The (110) surface of Sr2PdAg (Fm-3m) (thickness t = 7.9 Å) was studied in HSE06, where its computed electronic band gap equals 0.00 eV.
Within PET-OMat-S (machine-learned potential), MgHf4InN2 (P-6m2) is found to have a K_0 of 119 GPa.